- antipolar orthorhombic Hf₀.₅Zr₀.₅O₂ (Pbca) with 6.25 cat.% Al, 6.25 cat.% Gd and charge-compensating oxygen vacancies (3.12% of O sites), no applied stress, one SQS realization with cell contents Hf₁₄Zr₁₄Al₂Gd₂O₆₂: r2SCAN+rVV10 average QTAIM atomic charge of Al 2.60 e, average QTAIM atomic charge of Hf 2.72 e, average QTAIM atomic charge of Zr 2.68 e, average QTAIM atomic charge of Gd 2.21 e, average QTAIM atomic charge of O -1.37 e
- B3-type AlN with cation-site occupancies of 12.5% Mg and 4.17% W, no applied stress, one SQS realization with cell contents Al₄₀Mg₆W₂N₄₈: r2SCAN+rVV10 average QTAIM atomic charge of Al 2.49 e, average QTAIM atomic charge of Mg 1.69 e, average QTAIM atomic charge of W 2.48 e, average QTAIM atomic charge of N -2.39 e
- layered hexagonal AlN alloyed with Mg and Zr (16.7% and 16.7% of the cation sublattice, respectively), flat layers imposed, Al₃₂Mg₈Zr₈N₄₈ SQS supercell, one configuration, coherent with wurtzite (0001) at +1% biaxial strain: r2SCAN+rVV10 average QTAIM atomic charge of Al 2.52 e, average QTAIM atomic charge of Mg 1.70 e, average QTAIM atomic charge of Zr 2.28 e, average QTAIM atomic charge of N -2.34 e
- charge-compensated Al/Ti co-doped polar orthorhombic Hf₀.₅Zr₀.₅O₂ (Pca2_1) with Al on 6.25% and Ti on 3.12% of cation sites and vacancies on 1.56% of O sites, no applied stress, one SQS realization with cell contents Zr₁₅Hf₁₄Al₂TiO₆₃: r2SCAN+rVV10 average QTAIM atomic charge of Al 2.59 e, average QTAIM atomic charge of Hf 2.73 e, average QTAIM atomic charge of Zr 2.68 e, average QTAIM atomic charge of Ti 2.35 e, average QTAIM atomic charge of O -1.37 e
- zinc blende AlN with C on 4.17% of the anion sites and O on 4.17% of the anion sites, unstrained Al₄₈C₂N₄₄O₂ supercell: r2SCAN+rVV10 average QTAIM atomic charge of Al 2.49 e, average QTAIM atomic charge of N -2.49 e, average QTAIM atomic charge of C -3.07 e, average QTAIM atomic charge of O -1.80 e
- layered hexagonal AlN alloyed with Zn and Ge (8.33% and 8.33% of the cation sublattice, respectively), flat layers imposed, no applied stress, one SQS realization with cell contents Al₄₀Zn₄Ge₄N₄₈: r2SCAN+rVV10 average QTAIM atomic charge of Al 2.52 e, average QTAIM atomic charge of Zn 1.16 e, average QTAIM atomic charge of Ge 2.16 e, average QTAIM atomic charge of N -2.38 e
- B3 (zinc blende) Al₀.₆₇Sc₀.₃₃N substitutionally doped with 8.33 cation% Hf and 8.33 anion% C, no applied stress, one SQS realization with cell contents Al₂₈Sc₁₆Hf₄C₄N₄₄: r2SCAN+rVV10 average QTAIM atomic charge of Al 2.47 e, average QTAIM atomic charge of Sc 1.86 e, average QTAIM atomic charge of Hf 2.13 e, average QTAIM atomic charge of N -2.22 e, average QTAIM atomic charge of C -2.44 e